We ran DFT (r2SCAN) on tetragonal CoMn8 [No. 139] and found that its largest site-resolved magnetic moment is 3.77 Bohr magnetons, its μ_0M is 0.00 T and its Fermi-level spin polarization magnitude is 0.00 %. We ran r2SCAN+U on mullite-type Al2Fe2Bi2O9 and found that its largest site-resolved magnetic moment is 3.73 Bohr magnetons, its μ_0M is 0.00 T and its min(E_non-FM) − E_FM is -119 meV per magnetic atom. When tetragonal CoSrN [No. 131] is calculated with DFT (r2SCAN), the largest site-resolved magnetic moment is 1.43 Bohr magnetons, the μ_0M is 0.00 T, the Fermi-level spin polarization magnitude is 0.00 % and the min(E_non-FM) − E_FM is -303 meV per magnetic atom. When K2NiF4-type potassium tetrafluorocobaltate(II) is calculated with DFT (r2SCAN), the largest site-resolved magnetic moment is 2.58 Bohr magnetons, the μ_0M is 0.00 T and the min(E_non-FM) − E_FM is -57 meV per magnetic atom. When orthorhombic CoCs2O3 [No. 64] is calculated with DFT (r2SCAN), the largest site-resolved magnetic moment is 2.77 Bohr magnetons, the μ_0M is 0.00 T and the min(E_non-FM) − E_FM is -297 meV per magnetic atom. We ran DFT (r2SCAN) on tetragonal Cr2Nb2C3 [No. 123] and found that its largest site-resolved magnetic moment is 2.39 Bohr magnetons, its μ_0M is 0.00 T, its Fermi-level spin polarization magnitude is 0.00 % and its min(E_non-FM) − E_FM is -215 meV per magnetic atom. When orthorhombic IrFeSr4O8 [No. 65] is calculated with DFT (r2SCAN) (remark: the magnetic order is undecided), the largest site-resolved magnetic moment is 3.80 Bohr magnetons. We ran DFT (r2SCAN) on orthorhombic Cu6Nd2Ba4O13 [No. 69] (remark: 4f moments left out) and found that its largest site-resolved magnetic moment is 0.50 Bohr magnetons, its μ_0M is 0.00 T and its min(E_non-FM) − E_FM is -65 meV per magnetic atom. We ran DFT (r2SCAN) on tetragonal triiron phosphide (Fe3P) [No. 82] and found that its largest site-resolved magnetic moment is 2.66 Bohr magnetons, its μ_0M is 1.79 T, its Fermi-level spin polarization magnitude is 36 % and its min(E_non-FM) − E_FM is 49 meV per magnetic atom. Measurements on it find an ordered moment of 2.12 μB (Fe3P type, for Fe, Fe(I) site, neutron diffraction) and a saturation magnetisation of 1.19 T (tetragonal, 293 K). When monoclinic Co2KSe3 [No. 11] is calculated with r2SCANh, the largest site-resolved magnetic moment is 2.33 Bohr magnetons, the μ_0M is 0.00 T and the min(E_non-FM) − E_FM is -70 meV per magnetic atom. When ilmenite-type NiMnO3 [R-3] is calculated with r2SCAN+U, the largest site-resolved magnetic moment is 2.57 Bohr magnetons, the μ_0M is 0.25 T and the min(E_non-FM) − E_FM is -62 meV per magnetic atom. When it is measured, the ordered moment is 2.2 μB (for Mn, neutron diffraction) and the saturation magnetisation is 0.126 T (ilmenite, 298 K). When orthorhombic OsNiO4 [No. 65] is calculated with r2SCAN+U, the largest site-resolved magnetic moment is 1.63 Bohr magnetons, the μ_0M is 0.00 T and the min(E_non-FM) − E_FM is -28 meV per magnetic atom. We ran DFT (r2SCAN) on LaScSb [I4/mmm] and found that its largest site-resolved magnetic moment is 0.66 Bohr magnetons, its μ_0M is 0.24 T, its Fermi-level spin polarization magnitude is 28 % and its min(E_non-FM) − E_FM is 7 meV per magnetic atom. When tetragonal Al4Fe5Si [No. 123] is calculated with DFT (r2SCAN), the largest site-resolved magnetic moment is 2.21 Bohr magnetons, the μ_0M is 0.00 T, the Fermi-level spin polarization magnitude is 0.00 % and the min(E_non-FM) − E_FM is -9 meV per magnetic atom. When beta-ferric molybdate is calculated with r2SCAN+U, the largest site-resolved magnetic moment is 4.03 Bohr magnetons, the μ_0M is 0.00 T and the min(E_non-FM) − E_FM is -7 meV per magnetic atom. In experiments on Fe2Mo3O12 (monoclinic, P21/c), the ordered moment is 4.34 μB (for Fe, 2 K, average over the Fe sites, powder neutron diffraction). When Ca2RuIrO6 [P21/c] is calculated with DFT (r2SCAN) (remark: the magnetic order is undecided), the largest site-resolved magnetic moment is 1.32 Bohr magnetons, the μ_0M is 0.31 T, the Fermi-level spin polarization magnitude is 96 % and the min(E_non-FM) − E_FM is 3 meV per magnetic atom. When cubic AlCo2Sc [No. 225] is calculated with DFT (r2SCAN) (remark: the magnetic order is undecided), the largest site-resolved magnetic moment is 0.64 Bohr magnetons, the μ_0M is 0.00 T, the Fermi-level spin polarization magnitude is 0.00 % and the min(E_non-FM) − E_FM is -1 meV per magnetic atom. When tetragonal ZnPt6Fe [No. 123] is calculated with DFT (r2SCAN), the largest site-resolved magnetic moment is 3.56 Bohr magnetons, the μ_0M is 0.47 T, the Fermi-level spin polarization magnitude is 17 % and the min(E_non-FM) − E_FM is 10 meV per magnetic atom. We ran DFT (r2SCAN) on tetragonal CoTa2B2 [No. 127] (remark: the magnetic order is undecided) and found that its largest site-resolved magnetic moment is 1.63 Bohr magnetons, its μ_0M is 0.00 T, its Fermi-level spin polarization magnitude is 0.00 % and its min(E_non-FM) − E_FM is -1 meV per magnetic atom. When hexagonal AlMn6ScGe5 [No. 187] is calculated with DFT (r2SCAN), the largest site-resolved magnetic moment is 3.05 Bohr magnetons, the μ_0M is 0.00 T, the Fermi-level spin polarization magnitude is 0.00 % and the min(E_non-FM) − E_FM is -8 meV per magnetic atom. We ran DFT (r2SCAN) on orthorhombic FeSm2Ge4 [No. 38] (remark: 4f moments left out) and found that its largest site-resolved magnetic moment is 2.21 Bohr magnetons, its μ_0M is 0.00 T, its Fermi-level spin polarization magnitude is 0.00 % and its min(E_non-FM) − E_FM is -63 meV per magnetic atom. When rhombohedral MoCaF6 [No. 148] is calculated with r2SCAN+U (remark: the magnetic order is undecided), the largest site-resolved magnetic moment is 1.13 Bohr magnetons, the μ_0M is 0.18 T and the min(E_non-FM) − E_FM is 0.0 meV per magnetic atom. We ran DFT (r2SCAN) on monoclinic Al9Mn3Ca [No. 12] and found that its largest site-resolved magnetic moment is 2.83 Bohr magnetons, its μ_0M is 0.00 T, its Fermi-level spin polarization magnitude is 0.00 % and its min(E_non-FM) − E_FM is -13 meV per magnetic atom. When tetragonal NiLiSbO4 [No. 91] is calculated with r2SCAN+rVV10, the largest site-resolved magnetic moment is 1.64 Bohr magnetons, the μ_0M is 0.00 T and the min(E_non-FM) − E_FM is -4 meV per magnetic atom.